Calculated properties

HSE06 run on Ti5Ga2N3 [R-3m, rhombohedral], Hf incorporated on the Ti sublattice (HfTi) (site 1 of 3), 20% Hf finished: N(E) within ~0.4 eV of EF = 0.348 states/eV per atom
PBEsol run on Cs2AgInCl6 [I4/mmm], Te substituting for Cl, 1 in 18 finished: ΔE_sub = 3.06 eV
vdW-DF-cx run on Ni3AuZn2(110) slab [P4/mmm, tetragonal], 5.9 Å film (remark: doubtful: it includes the strain energy of another functional's geometry) finished: surface energy = 2.17 J/m^2
PBEsol run on ordered W1.5Mo1.5Ni [P4mm, tetragonal], neutral vacancy on the Ni sublattice (VNi) (next to 8 Mo and 4 W), 32-atom cell, from the pure elements finished: defect formation energy = 3.14 eV
HISS run on Ba4Zn2In(11-20) slab [R-3m, rhombohedral], 8.6 Å film finished: work function φ = 2.51 eV
LDA run on WMo2Ge3Si3 [Cm, monoclinic] finished: N(E) within ~0.4 eV of EF = 0.187 states/eV per atom
HSE06 run on TiCo2NiSi2 [Pmn21, orthorhombic] finished: N(E) within ~0.4 eV of EF = 0.437 states/eV per atom
optB88-vdW run on W6Ag(10-10) slab [R-3, rhombohedral], 6.9 Å film finished: work function φ = 4.79 eV
r2SCAN+rVV10 run on Fe2Ge(100) slab [I4/mmm, tetragonal], 7.6 Å film finished: N(E) within ~0.2 eV of EF = 0.526 states/eV per atom, spin polarization near the Fermi level = -27.38 %, largest on-site spin moment = 2.923 Bohr magnetons
HSE06 run on ZrPtSe2Te2 [P-3m1, trigonal], neutral Te self-interstitial (Te_i), 24-atom cell finished: N(E) within ~0.4 eV of EF = 0.290 states/eV per atom
PBEsol+D3(BJ) run on ordered Cd0.25Hg0.25Zn0.5Se [Pm, monoclinic] (remark: doubtful: the gap is so narrow that the bands may be inverted) finished: average electron effective mass = 0.03 m_e
rev-vdW-DF2 run on ScAlCl6 [R3, rhombohedral] finished: bulk modulus K = 19 GPa